Calculated properties

Compound  System  Functional  Remark  Result
InP(100)-(2×2), ending in P dimers with one H each  etch step *PH + HBr(g) → Br (on 2 In) + *PH-H (HBr splitting its H-Br bond), 1.39 nm² surface cell  r2SCAN+rVV10  -  zero-point vibrational energy correction to the barrier from the adsorbed state -0.04 eV; ΔZPE‡ (separated reactants → TS) -0.03 eV; zero-point energy contribution to the adsorption energy prior to reaction 0.01 eV; zero-point vibrational energy correction to the reaction energy, separated reactants to product 0.07 eV
Si(001)-(2×1):Cl  reaction Si2H6(g) + Cl* → SiH3* + SiH3Cl(g) (exchange with a surface group; the two bonds swap partners) at a surface Ge atom next to Ge, 2.36 nm² surface cell  r2SCAN+rVV10  -  zero-point correction to Ea from the adsorbed state -0.01 eV; difference in zero-point energy between the transition state and the separated reactants 0.00 eV; ZPE contribution to the adsorption energy of the precursor state before reaction 0.02 eV; difference in zero-point energy between the separated products and the separated reactants (products minus reactants) 0.04 eV
clean Si(001)-2×1  reaction SnH4(g) → SnH3* + H* (dissociative adsorption) at neighbouring atoms of two dimers in one row (bare Si and bare Si), 2.36 nm² cell  r2SCAN+rVV10  -  zero-point correction to Ea from the adsorbed state -0.02 eV; difference in zero-point energy between the transition state and the separated reactants 0.02 eV; ZPE contribution to the adsorption energy of the precursor state before reaction 0.03 eV
hydroxylated beta-Ga2O3 (010) surface with 5.8 terminal and 5.8 bridging OH groups per square nanometre  reaction (O)2GaEt* + H2O → (O)2Ga(OH)* + C2H6 (co-reactant's ligand exchange; following O-H* + GaEt3 → O-GaEt2* + C2H6 and then O-H* + O-GaEt2* → (O)2GaEt* + C2H6; the grafted Ga is bonded to two O and two OH of the surface), 1.37 nm² surface cell  r2SCAN+rVV10  -  zero-point correction to Ea from the adsorbed state -0.13 eV; difference in zero-point energy between the transition state and the separated reactants 0.00 eV; ZPE contribution to the adsorption energy of the precursor state before reaction 0.13 eV; difference in zero-point energy between the separated products and the separated reactants (products minus reactants) 0.06 eV
amorphous SiO2 (4.1 OH/nm²)  etch step (*O)3Si(OH) + COF2(g) → (*O)3SiF + COF(OH)(g) (COF2 replacing OH), Si site with initial Si–O bond lengths of 1.59, 1.61, 1.64 and 1.65 Å, cell area 1.45 nm²  r2SCAN+rVV10  one patch of a glass that a learned potential made; one site of one small amorphous model; the surface is metastable, as it has a lower form  zero-point vibrational energy correction to the barrier from the adsorbed state -0.07 eV; ΔZPE‡ (separated reactants → TS) -0.03 eV; zero-point energy contribution to the adsorption energy prior to reaction 0.03 eV; reaction ZPE change, ΔZPE_rxn (separated products minus separated reactants) 0.02 eV
hydroxylated bixbyite In2O3(111), with 3.4 bridging OH per nm²  reaction OH* + aniline → NHPh* + H2O (surface group's replacement), 1.78 nm² cell  r2SCAN+rVV10  -  zero-point correction to Ea from the adsorbed state -0.12 eV; difference in zero-point energy between the transition state and the separated reactants -0.08 eV; ZPE contribution to the adsorption energy of the precursor state before reaction 0.04 eV
Si3N4 (amorphous, surface F: 4.3 nm⁻², surface NH: 4.3 nm⁻²)  etch step (*N)3SiF + HCl(g) → (*N)2SiClF + *NH (HCl breaking the Si-N back bond), at the Si atom initially bonded to one F (1.58 Å) and three N (1.73, 1.77, 1.80 Å), 1.77 Å bond cleaved, 1.16 nm² surface cell  r2SCAN+rVV10  one patch of a glass that a learned potential made; one site of one small amorphous model; the saddle covers only a later part of the step; the surface is metastable, as it has a lower form  ZPE(TS) − ZPE(adsorbed reactant) 0.08 eV; zero-point correction to the barrier measured from the separated reactants 0.12 eV
NiAl(110) surface carrying 4.3 F atoms per nm² on its terrace  etch step *NiF + *F → NiF2(g) (the Ni is an adatom, and takes F from the terrace), 0.92 nm² surface cell  r2SCAN+rVV10  -  ZPE correction to the activation energy -0.02 eV
Ge(100)-(2×1), with one H on each dimer atom  etch step (*Ge)GeF3 + HCl(g) → *GeH + GeClF3(g) (HCl breaking the last Ge-Ge back bond; once the site has reacted with 2 HF), 1.28 nm² cell  r2SCAN+rVV10  other bonds change too  ZPE(TS) − ZPE(adsorbed reactant) -0.08 eV; zero-point correction to the barrier measured from the separated reactants -0.04 eV
clean SnO2(110) (rutile)  ligand transfer O* + SOCl2 → O-SOCl* + Cl*, which hands Cl to a top Sn atom (originally bonded to 5 O), 1.29 nm² surface cell  r2SCAN+rVV10  sensitive to the slab's thickness  zero-point vibrational energy correction to the barrier from the adsorbed state -0.01 eV; ΔZPE‡ (separated reactants → TS) 0.01 eV; zero-point energy contribution to the adsorption energy prior to reaction 0.02 eV; zero-point vibrational energy correction to the reaction energy, separated reactants to product 0.05 eV
(001)-(2×1) surface of Si0.75Ge0.25 strained to silicon (−1.0%), hydrogen-terminated away from the reaction site  reaction SiH2Cl2(g) → SiH2Cl* + Cl* (dissociative adsorption) at the two atoms of one dimer (bare Ge and bare Ge), 2.36 nm² surface cell  r2SCAN+rVV10  one random arrangement of the alloy  zero-point correction to Ea from the adsorbed state -0.02 eV; difference in zero-point energy between the transition state and the separated reactants -0.01 eV; ZPE contribution to the adsorption energy of the precursor state before reaction 0.01 eV; zero-point vibrational energy (ZPVE) correction to the reaction energy of the product relative to the separated reactants 0.01 eV
hydroxylated monoclinic HfO2(001), with 7.6 bridging OH per nm²  reaction O-H* + WF6 → O-WF5* + HF (first ligand exchange), 1.06 nm² supercell  r2SCAN+rVV10  other bonds change too; the saddle may be that of another motion  zero-point correction to the activation barrier (from an intermediate) -0.05 eV; zero-point vibrational energy (ZPVE) correction to the transition state energy with respect to the isolated reactants 0.08 eV
bare AlN(10-10)  etch step *AlCl2 + Cl2(g) → *AlCl2-Cl + Cl (on 1 Al and 1 N) (Cl2 splitting its Cl-Cl bond; once the site has reacted with 2 Cl2), 0.93 nm² cell  r2SCAN+rVV10  the saddle covers only a later part of the step  ZPE correction to the activation energy (from the start of the reaction path) -0.02 eV; ΔZPE‡ (separated reactants → TS) 0.02 eV
bare germanium (001) wafer surface, 2×1 reconstructed  reaction In (second layer) + Ge (top layer) → In (top layer) + Ge (second layer) (direct exchange between the top two layers; the two bonded atoms swap places directly, with no adatom or vacancy to help), 2.56 nm² surface cell  r2SCAN+rVV10  -  zero-point correction to the activation barrier (from an intermediate) -0.02 eV; ZPE correction to the reaction energy 0.00 eV
hydroxylated monoclinic ZrO2(-111), with 4.5 bridging OH per nm²  reaction O-H* + ZrCp(NMe2)3 → O-Zr(NMe2)3* + CpH (first ligand exchange), 1.33 nm² cell  r2SCAN+rVV10  the saddle covers only a later part of the step  ZPE correction to the activation barrier, measured from the start of the path -0.12 eV; difference in zero-point energy between the transition state and the separated reactants -0.17 eV
Pt(111) with a terrace F coverage of 0.9 nm⁻²  etch step *PtF4 + *F → PtF5(g) (the Pt is an adatom, and takes F from the terrace), 1.07 nm² surface cell  r2SCAN+rVV10  its electronic state is in doubt  ZPE correction to the activation energy (from the start of the reaction path) -0.01 eV